Calculations on Pb at the Sc position (Pb<sub>Sc</sub>) in ScTe (space group P6<sub>3</sub>/mmc, no. 194) (1 in every 16 substituted) with r2SCAN+SOC yield an electronic density of states near the Fermi level (within about 0.4 eV) of 0.652 states/eV per atom. Calculations on Hf at the Sc position (Hf<sub>Sc</sub>) in Sc<sub>2</sub>FeCo<sub>3</sub> (space group R-3m, no. 166) (1 in every 8 substituted) with DFT-PBEsol yield an electronic density of states near the Fermi level (within about 0.4 eV) of 1.073 states/eV per atom, a spin polarisation near the Fermi level of -23.67 %, a net spin magnetisation per cell of 13.83 Bohr magnetons and a largest local magnetic moment (spin contribution) of 1.897 Bohr magnetons. Calculations on a neutral Ag antisite on the Rh site (Ag<sub>Rh</sub>) in Mg<sub>4</sub>Rh<sub>2</sub>Ag<sub>3</sub> (space group P-3m1, no. 164) (36 atoms per supercell) with HSEsol yield an electronic density of states near the Fermi level (within about 0.4 eV) of 0.232 states/eV per atom. With HISS, we obtain for HfTiN (space group P3m1, no. 156) an electronic density of states near the Fermi level (within about 0.4 eV) of 0.507 states/eV per atom.